With DFT-HSE06, we obtain for SnBa [R-3m, #166] (remark: doubtful: it includes the strain energy of another functional's geometry) an E − E(P63/mmc) of 177.5 meV/atom. With HISS, we obtain for SnPdU [P6/mmm, #191] (remark: doubtful: it includes the strain energy of another functional's geometry) an E − E(P63/mmc) of 380.9 meV/atom. With SCAN, we obtain for AlV2C [R3m, #160] (remark: doubtful: it includes the strain energy of another functional's geometry) an E − E(P63/mmc) of 15.24 meV/atom. With vdW-DF-C09, we obtain for CaHgGe [P4/nmm] (remark: doubtful: it includes the strain energy of another functional's geometry) an E − E(P63/mmc) of 41.90 meV/atom. Calculations on monoclinic InSe with DFT (LDA) (remark: doubtful: it includes the strain energy of another functional's geometry) yield an E − E(P63/mmc) of 7.39 meV/atom. With DFT-HSE06, we obtain for B1-MoN [Fm-3m] (remark: doubtful: it includes the strain energy of another functional's geometry) an E − E(P63/mmc) of 480.9 meV/atom. With RPA@r²SCAN, we obtain for Mo2GaC [P-6m2] an E − E(P63/mmc) of 54.40 meV/atom. With Buckingham (force field), we obtain for TiO2 [I41/amd, #141] an E − E(P63/mmc) of -0.10 meV/atom. With rSCAN, we obtain for LiO [Fm-3m, #225] (remark: doubtful: it includes the strain energy of another functional's geometry) an E − E(P63/mmc) of 598.9 meV/atom.